DFT results

| Formula | Space group | Method | Result |
|---|---|---|---|
| silver mercuric iodide | P-42m | r2SCAN+rVV10 | ΔEf -0.29 eV per atom |
| CsGdMnTe3 | Cmcm | r2SCAN+rVV10 | average partial charge on cesium by Bader partitioning 0.79 e; average partial charge on gadolinium by Bader partitioning 1.75 e; average partial charge on manganese by Bader partitioning 0.89 e; average partial charge on tellurium by Bader partitioning -1.14 e |
| Cu4GaSn | Cmcm | r²SCAN | ρλ product along the least favorable axis 15.8 ×10⁻¹⁶ Ω m² |
| TlHgMn2Cl8 | P-1 | r2SCAN+U+rVV10 | Mn-site μ_spin magnitude (incl. SOC) 4.09 μ_B; net spin moment μS from a spin-orbit calculation 9.00 μB per formula unit |